Simulation summary

optB88-vdW//rev-vdW-DF2 gives the surface reaction SiH4(ads) + F(ads) → SiH3(ads) + HF(ads) on Si-terminated C49 TiSi2(021) (a < c < b setting) (remark: not checked against measurements) a ΔE_rxn (species adsorbed separately) of 0.44 eV.